| crystal | space group | system | theory | remark | result |
|---|---|---|---|---|---|
| MnAu8Cu2 | C2/m, no. 12 | - | AM05 | doubtful: it includes the strain energy of another functional's geometry | E_form -0.01 eV/atom |
| H6AsNO4 | I-42d | P substituting for N, 1 in 4 | DD-r²SCANH | - | theoretical widest DOS gap near the Fermi level E_F 8.625 eV; theoretical occupied-unoccupied gap 8.625 eV |
| NaCaVO4 | Cmcm | Sn substituting for V, 1 in 4 | GGA-PBEsol | doubtful: two programs disagree under PBEsol | theoretical widest DOS gap near the Fermi level E_F 3.321 eV |
| Zn3CdSSe2Te | Pm, no. 6 | - | PBEsol+D3(BJ) | - | theoretical band gap 0.43 eV |
| YTaN2O | Pmc2_1, no. 26 | (110) surface plane, film thickness 9.4 Å | r²SCAN+D3(BJ) | - | surface energy σ 1.75 J m-2 |
| Rh2CoSb | I4/mmm, no. 139 | (100) surface plane, film thickness 7.9 Å | r²SCAN | - | E_vac − E_F 4.52 eV |
| Rb2PdAgF6 | I4/mmm, no. 139 | calcium substituting for rubidium (Ca_Rb), 1 of 6 replaced | HSE | doubtful: a missing or small moment may come from starting with too little spin, or none | ΔE_sub -2.24 eV |
| NbW5Mo2 | C2/m, no. 12 | neutral antisite niobium on the tungsten sublattice (Nb_W) (next to 2 Nb and 6 W), 24-atom supercell, referenced to the pure elements | GGA-PBEsol | - | defect formation energy -0.17 eV |
| HfTiCu | P4/nmm, no. 129 | (001) surface plane, film thickness 10.6 Å | HSE | - | theoretical band gap 0.00 eV |
| InGa5N5Sb | P3m1 | neutral F interstitial, 36-atom cell | r²SCAN | - | max. displacement of host atoms 0.250 Å |
| Zr3Se4Te2 | - | sheet | HSE | doubtful | theoretical widest DOS gap near the Fermi level E_F 0.616 eV; theoretical occupied-unoccupied gap 0.616 eV |
| Mg2Cd3S4Se | Imm2, no. 44 | tellurium substituting for sulfur (Te_S) (site 2 of 4), 1 of 20 replaced | vdW-DF-cx | doubtful: it includes the strain energy of another functional's geometry | ΔE_sub 0.95 eV |